ordered Ba0.5Sr0.5TiO3 (space group P4mm), fluorine-for-oxygen substitution (site 3 of 4), 1/18 substitution | SevenNet-l3i5 (machine-learned potential) | substitutional energy -0.74 eV
Ga3AsSb2 (space group P3m1), Sn substituting for Sb (site 1 of 2), under +3% of biaxial strain in the (0001) plane ({111} on the underlying cubic axes), 1 in 8 | PBE+D3(BJ) (remark: doubtful: it includes the strain energy of another functional's geometry) | substitutional energy 0.64 eV